Within DFT (r2SCAN), W2ReTcB2 (Cm) is found to have a formation energy of -0.30 eV per atom.